Formula & Space group & Case & Theory & Remark & Result \\
\hline
single Li atom on suspended pristine single-layer h-BN, 4% biaxial tension applied & - & - & rev-vdW-DF2 on r2SCAN+rVV10 geometries & the same calculation in r2SCAN+rVV10 missed its lab check & adsorption energy at the most stable site, relative to the isolated atom (positive = bound) 0.18 eV; transition-state energy for penetration relative to the free atom 5.05 eV \\
cubic Cu & Fm-3m, cubic & Si-F complex formed by replacing two Cu atoms with one Si and one F, 108-site supercell, 3.08 Å apart, on lattice sites 2.53 Å apart, sharing no host neighbours & r²SCAN & this method missed its lab check on indium's pairs in Cu and Ag & E_b (positive if bound) 0.118 eV \\
Al & Fm-3m & N-O pair (interstitial N and interstitial O), 108-site supercell, 2.75 Å apart, sharing 1 host neighbour, N beside 4 Al, O beside 4 Al & PBEsol on rescaled r2SCAN geometries & not checked against measurements; takes r2SCAN's k-mesh correction, which is too large for this functional; the interaction reaches far, so further shells and periodic images may matter & E_b (positive if bound) 0.321 eV \\
single Li atom on free-standing graphene with a six-atom vacancy (one ring removed) whose 6 edge atoms are each terminated by one H & - & - & rev-vdW-DF2 on r2SCAN+rVV10 geometries & the same calculation in r2SCAN+rVV10 missed its lab check; a site away from the opening is lower & adsorption energy at the most stable site, relative to the isolated atom (positive = bound) 1.18 eV; energy at the most stable site relative to an adatom on the pristine sheet 0.13 eV \\
one Bi atom on a suspended graphene membrane with two adjacent carbon atoms missing & - & - & RPBE on r2SCAN+rVV10 geometries & the same calculation in r2SCAN+rVV10 missed its lab check & adsorption energy at the most stable site, relative to the isolated atom (positive = bound) 1.89 eV; transition-state energy for penetration relative to the free atom 0.81 eV; energy at the most stable site relative to an adatom on the pristine sheet -2.01 eV; transition-state energy for passing through the sheet, relative to an adatom on the pristine sheet 0.70 eV \\
Mo/1H-WSe2 free-standing monolayer with a four-Se vacancy cluster made of two adjacent empty columns (one Mo atom) & - & - & r2SCAN+rVV10 & this method missed its lab check & adsorption energy at the most stable site, relative to the isolated atom (positive = bound) 4.64 eV; transition-state energy for penetration relative to the free atom -3.42 eV; energy at the most stable site relative to bulk Mo 1.36 eV; relative energy of the pass-through transition state (zero: Mo atom in its bulk) 2.57 eV; energy at the most stable site relative to an adatom on the pristine sheet -3.91 eV; transition-state energy for passing through the sheet, relative to an adatom on the pristine sheet -2.69 eV \\
Y single atom on divacancy-defective freestanding h-BN monolayer & - & - & RPBE on r2SCAN+rVV10 geometries & the same calculation in r2SCAN+rVV10 missed its lab check & adsorption energy at the most stable site, relative to the isolated atom (positive = bound) 7.66 eV; transition-state energy for penetration relative to the free atom -5.47 eV; energy at the most stable site relative to an adatom on the pristine sheet -7.72 eV; transition-state energy for passing through the sheet, relative to an adatom on the pristine sheet -5.52 eV \\
one magnesium atom on an unsupported, defect-free monolayer of 1T-HfSe2 & - & - & RPBE on r2SCAN+rVV10 geometries & the same calculation in r2SCAN+rVV10 missed its lab check; may not be converged & adsorption energy at the most stable site, relative to the isolated atom (positive = bound) 0.79 eV; transition-state energy for penetration relative to the free atom 1.81 eV \\